Computed values

| Compound | Symmetry | Theory | Result | measured |
|---|---|---|---|---|
| rock-salt GdAs | - | r2SCAN+D4 | formation energy -1.8 eV/atom | formation enthalpy = -74.4 kcal/mol (NaCl structure) |
| PbCrO4 | P21/c | PBE | isotropic shear modulus 15.1 GPa; isotropic Young's modulus 38.7 GPa; isotropic Poisson's ratio 0.277; elastic constant C11 80.4 GPa; elastic constant C12 4.9 GPa; elastic constant C13 21.5 GPa | - |